Simulation summary

Compound	Symmetry	Theory	Result
Fe₃CoO₆	C2	r2SCAN+U	formation energy -1.50 eV atom⁻¹
VCrGeC	P63mc	DFT-r2SCAN	net magnetic moment μ 0.00 μB per atom
ordered Mg₀.₅Cd₀.₅Te₀.₂₅S₀.₇₅	Pmc2₁	r2SCAN+rVV10	volumetric mass density 3.99 g cm⁻³; energy relative to the most stable decomposition products 63 meV/atom; E_coh 3.37 eV atom⁻¹
Rh₇Zr₄Si₆	Im3̄m	DFT-r2SCAN	theoretical band gap 0.00 eV